First-principles data

* mitrofanovite Pt3Te4, 300 K: r2SCAN+rVV10 median vg of heat-carrying phonons along the κ_max direction 1.4 km s⁻¹, median lifetime of the phonons responsible for heat conduction along the easiest heat-flow direction 24 ps
* monoclinic Er(SeO3)F [P21/c]: hybrid DFT (HSE06) optical dielectric constant 3.27, index of refraction (n) 1.81, birefringence Δn 0.150, sub-bandgap reflectance 0.083, αe 8.07 Å³ per formula unit
* chalcopyrite silver aluminum sulfide: DFT (r2SCAN) rms thermal displacement of Ag atoms parallel to c at 298 K 0.177 Å, rms displacement of Ag perpendicular to c at 298 K 0.159 Å, rms thermal displacement of Al atoms parallel to c at 298 K 0.101 Å, rms displacement of Al perpendicular to c at 298 K 0.101 Å, rms thermal displacement of S atoms parallel to c at 298 K 0.118 Å, rms displacement of S perpendicular to c at 298 K 0.107 Å
* trigonal strontium aluminosilicate (SrAl2Si2O8) [P-3c1]: DFT (r2SCAN) mean on-site force constant Φii of Sr 89 N/m, mean on-site force constant Φii of Al 477 N/m, mean on-site force constant Φii of Si 776 N/m, mean on-site force constant Φii of O 345 N/m
* orthorhombic Ca3AlSb3 [Pnma]: r2SCAN and r2SCAN+rVV10 static dielectric constant κ 17.1
* rhombohedral BaSn4(PO4)6 [R-3]: DFT (r2SCAN) rms thermal displacement of O atoms parallel to c at 298 K 0.099 Å, rms displacement of O perpendicular to c at 298 K 0.100 Å
* layered perovskite BaLa2In2O7: DFT (r2SCAN) optical dielectric constant 4.33, ionic contribution to the dielectric constant 17.9, index of refraction (n) 2.08, birefringence Δn 0.005, sub-bandgap reflectance 0.123, αe 23.1 Å³ per formula unit
* orthorhombic La7GdO12 [I212121]: DFT (r2SCAN) La RMS displacement per axis at 0 K 0.032 Å, Gd RMS displacement per axis at 0 K 0.031 Å, O RMS displacement per axis at 0 K 0.060 Å